Computed values

BaPtCu (P-6m2), Ni substituting for Pt, 1 in 8 by r2SCAN+rVV10 → density of electronic states g(E) within roughly 0.4 eV on either side of the Fermi level 0.431 states/eV per atom
Ti<sub>5</sub>WGe<sub>2</sub>Si<sub>2</sub> (Cmmm, #65), (100) surface plane, t<sub>film</sub> = 3.5 Å by HSEsol → density of electronic states g(E) within roughly 0.2 eV on either side of the Fermi level 0.714 states/eV per atom
ordered Ge<sub>0.8</sub>Si<sub>0.2</sub> (C2/m, #12), (100) surface plane, H-terminated 11.5 Å slab by PBEsol → CBM depth below vacuum 3.64 eV
Zn<sub>5</sub>In<sub>2</sub>Se<sub>8</sub> (I-4m2, #119) by PET-OMAD-S+D3(BJ) (machine-learned potential) → E<sub>form</sub> -0.55 eV atom⁻¹
CrIr<sub>3</sub> (Pm-3m, #221), (311) surface plane, t<sub>film</sub> = 4.6 Å by PBEsol → E<sub>vac</sub> − E<sub>F</sub> 5.08 eV
TiNbW2N4 (Amm2), C_{N} center (next to 2 Nb, 1 Ti and 3 W), 1 out of 12 by HSE06 → density of electronic states g(E) within roughly 0.4 eV on either side of the Fermi level 0.132 states/eV per atom
TiIrNi<sub>2</sub>Ge<sub>2</sub> (P4mm, #99) by PBEsol → volume per atom 13.3 Å³ per atom
Y4SeS2 (R-3m), Cl substituting for S, 1 in 8 by HISS → density of electronic states g(E) within roughly 0.4 eV on either side of the Fermi level 0.441 states/eV per atom